Relaxed structures from a DFT study of these cases:
- the etch step (*Ge)(*Si)(*SiH)GeH + H(g) → (*Ge)(*SiH)GeH2 + *Si• (H• breaking the Ge-Si back bond, from the Ge side) on Si0.5Ge0.5(100)-(2×1), with one H on each dimer atom
- the etch step H(g) → H (on the site's neighbour Si), with the surface's Si-Si parted (the first reaction of H• near the Ge-Si back bond of (*Ge)(*Si)(*SiH)GeH) on Si0.5Ge0.5(100)-(2×1), with one H on each dimer atom

They can include metastable forms, forms that only their symmetry keeps from distorting, and reference structures, such as a clean host or a free molecule. Many lattices were held, and may come from another functional. Learned potentials proposed many of the starting structures, and made any amorphous part.

A slab (28 Ge, 25 H and 28 Si atoms, net moment 1 μB), relaxed in r2SCAN+rVV10 with the first 32 atoms held:
81
Lattice="11.0667 0 0 0 11.0667 0 0 0 22.5" pbc="T T F"
H 3.598 0.842 6.015
H 9.121 0.841 6.005
H 4.704 1.916 6.021
H 10.257 1.954 6.036
H 0.807 3.582 6.037
H 6.372 3.599 6.016
H 1.93 4.685 6.029
H 7.483 4.721 6.046
H 9.133 6.326 6.044
H 3.584 6.371 6
H 4.724 7.489 6.036
H 10.237 7.505 6.044
H 0.831 9.102 6.049
H 6.342 9.119 6.042
H 1.928 10.234 6.016
H 7.467 10.225 6.018
Ge 2.767 0 6.959
Ge 8.3 0 6.959
Si 0 2.767 6.959
Ge 5.533 2.767 6.959
Ge 2.767 5.533 6.959
Si 8.3 5.533 6.959
Si 0 8.3 6.959
Si 5.533 8.3 6.959
Si 1.383 1.383 8.343
Ge 6.917 1.383 8.343
Si 4.15 4.15 8.343
Ge 9.683 4.15 8.343
Si 1.383 6.917 8.343
Si 6.917 6.917 8.343
Ge 4.15 9.683 8.343
Ge 9.683 9.683 8.343
Si 2.719 2.813 9.688
Si 0.056 5.512 9.714
Ge 5.526 5.538 9.723
Ge 2.752 8.278 9.746
Si 8.272 8.294 9.671
Si 5.536 11.052 9.715
Ge 0.004 0.042 9.767
Ge 8.336 2.738 9.791
Ge 4.094 1.37 11.013
Ge 9.665 6.899 10.996
Si 6.926 4.163 11.056
Si 1.391 9.689 11.075
Ge 6.919 9.666 11.121
Si 9.724 1.399 11.235
Si 1.368 4.139 11.167
Ge 4.159 6.925 11.234
Ge 5.515 2.789 12.369
Si 8.278 5.526 12.357
Ge 11.025 8.343 12.392
Si 2.759 11.012 12.407
Ge 8.309 0.001 12.607
Si 0.049 2.744 12.603
Si 5.598 8.298 12.597
Ge 2.72 5.529 12.67
Si 6.983 6.817 13.836
Si 4.269 9.832 13.773
Si 1.448 1.242 13.873
Ge 6.845 1.473 13.923
Ge 9.622 4.215 13.857
Si 9.703 9.621 13.912
Ge 4.208 4.074 13.975
Ge 1.209 6.999 13.986
H 3.341 9.118 14.935
Si 5.056 0.487 15.118
Si 6.055 5.079 15.127
Si 10.464 6.027 15.15
Ge 8.758 7.777 15.133
Ge 3.264 2.153 15.174
Ge 7.775 3.334 15.175
Si 0.313 10.666 15.152
Ge 1.724 8.759 15.599
H 5.402 0.021 16.493
H 10.91 0.152 16.457
H 5.721 5.513 16.515
H 10.81 5.632 16.546
H 2.856 2.488 16.627
H 8.182 2.975 16.622
H 8.311 8.153 16.563
H 1.637 8.257 17.058

A slab (28 Ge, 25 H and 28 Si atoms, net moment 1 μB), relaxed in r2SCAN+rVV10 with the first 32 atoms held:
81
Lattice="11.0667 0 0 0 11.0667 0 0 0 25" pbc="T T F"
H 3.598 0.842 6.015
H 9.121 0.841 6.005
H 4.704 1.916 6.021
H 10.257 1.954 6.036
H 0.807 3.582 6.037
H 6.372 3.599 6.016
H 1.93 4.685 6.029
H 7.483 4.721 6.046
H 9.133 6.326 6.044
H 3.584 6.371 6
H 4.724 7.489 6.036
H 10.237 7.505 6.044
H 0.831 9.102 6.049
H 6.342 9.119 6.042
H 1.928 10.234 6.016
H 7.467 10.225 6.018
Ge 2.767 0 6.959
Ge 8.3 0 6.959
Si 0 2.767 6.959
Ge 5.533 2.767 6.959
Ge 2.767 5.533 6.959
Si 8.3 5.533 6.959
Si 0 8.3 6.959
Si 5.533 8.3 6.959
Si 1.383 1.383 8.343
Ge 6.917 1.383 8.343
Si 4.15 4.15 8.343
Ge 9.683 4.15 8.343
Si 1.383 6.917 8.343
Si 6.917 6.917 8.343
Ge 4.15 9.683 8.343
Ge 9.683 9.683 8.343
Si 2.724 2.807 9.675
Si 0.059 5.509 9.701
Ge 5.532 5.542 9.733
Ge 2.757 8.276 9.744
Si 8.251 8.301 9.693
Si 5.553 11.042 9.717
Ge 0.002 0.045 9.769
Ge 8.337 2.736 9.789
Ge 4.129 1.379 10.995
Ge 9.668 6.893 10.981
Si 1.369 4.122 11.139
Si 6.94 4.162 11.06
Si 1.402 9.688 11.072
Si 9.722 1.4 11.242
Ge 4.157 6.931 11.244
Ge 6.9 9.67 11.186
Si 2.714 0.039 12.341
Ge 5.54 2.783 12.369
Si 8.304 5.519 12.353
Ge 11.043 8.317 12.367
Si 0.039 2.766 12.591
Ge 2.724 5.49 12.625
Ge 8.342 11.061 12.646
Si 5.548 8.3 12.671
Si 1.452 1.292 13.84
Si 7.014 6.812 13.81
Ge 6.826 1.44 13.935
Ge 9.641 4.232 13.872
Ge 1.28 6.988 13.933
Si 9.778 9.604 13.921
Ge 4.228 4.079 13.956
Si 4.472 9.376 14.53
Ge 3.26 2.174 15.148
Si 6.074 5.087 15.111
Ge 8.788 7.776 15.125
Si 0.508 10.592 15.069
Si 5.028 0.499 15.2
Ge 7.775 3.321 15.171
Si 10.524 6.053 15.152
Ge 2.22 8.856 15.195
H 5.187 8.609 15.618
H 5.733 5.521 16.497
H 0.16 10.992 16.464
H 5.45 0.373 16.628
H 2.837 2.524 16.594
H 8.172 2.973 16.624
H 10.869 5.663 16.55
H 8.337 8.146 16.555
H 2.348 8.448 16.679

A slab (28 Ge, 25 H and 28 Si atoms, net moment 1 μB), relaxed in r2SCAN+rVV10 with the first 32 atoms held:
81
Lattice="11.0667 0 0 0 11.0667 0 0 0 25" pbc="T T F"
H 3.598 0.842 6.015
H 9.121 0.841 6.006
H 4.704 1.916 6.021
H 10.257 1.954 6.036
H 0.807 3.582 6.037
H 6.372 3.599 6.017
H 1.93 4.685 6.029
H 7.483 4.721 6.046
H 9.133 6.326 6.044
H 3.584 6.371 6
H 4.724 7.488 6.036
H 10.237 7.505 6.044
H 0.831 9.102 6.049
H 6.342 9.119 6.042
H 1.928 10.234 6.017
H 7.467 10.225 6.018
Ge 2.767 0 6.959
Ge 8.3 0 6.959
Si 0 2.767 6.959
Ge 5.533 2.767 6.959
Ge 2.767 5.533 6.959
Si 8.3 5.533 6.959
Si 0 8.3 6.959
Si 5.533 8.3 6.959
Si 1.383 1.383 8.343
Ge 6.917 1.383 8.343
Si 4.15 4.15 8.343
Ge 9.683 4.15 8.343
Si 1.383 6.917 8.343
Si 6.917 6.917 8.343
Ge 4.15 9.683 8.343
Ge 9.683 9.683 8.343
Si 2.717 2.82 9.686
Si 0.056 5.514 9.714
Ge 5.53 5.53 9.725
Ge 2.752 8.276 9.746
Si 8.278 8.289 9.681
Si 5.54 11.049 9.718
Ge 11.062 0.045 9.763
Ge 8.332 2.74 9.792
Ge 4.097 1.378 11
Ge 9.679 6.9 11.015
Si 6.925 4.157 11.066
Si 1.385 9.693 11.059
Ge 6.923 9.663 11.134
Si 9.718 1.399 11.236
Si 1.369 4.148 11.169
Ge 4.162 6.917 11.229
Ge 5.518 2.772 12.379
Si 8.276 5.528 12.361
Ge 11.059 8.342 12.41
Si 2.747 11.022 12.376
Si 0.044 2.751 12.593
Si 5.58 8.292 12.606
Ge 8.314 11.062 12.623
Ge 2.732 5.53 12.679
Si 4.187 9.798 13.737
Si 1.449 1.254 13.845
Si 6.984 6.818 13.844
Ge 6.817 1.433 13.946
Ge 9.622 4.214 13.853
Si 9.724 9.62 13.918
Ge 4.214 4.065 13.982
Ge 1.285 7.046 14.023
Si 4.99 0.422 15.121
Si 6.063 5.069 15.133
Si 10.498 6.026 15.131
Ge 8.776 7.769 15.131
Si 0.334 10.7 15.147
Ge 3.252 2.145 15.169
Ge 7.775 3.314 15.179
Ge 1.654 8.767 15.775
H 3.062 9.025 16.32
H 10.882 0.231 16.414
H 5.731 5.497 16.523
H 10.818 5.627 16.532
H 5.35 11.049 16.5
H 2.825 2.475 16.618
H 8.192 2.971 16.627
H 8.339 8.139 16.565
H 0.857 8.173 16.964
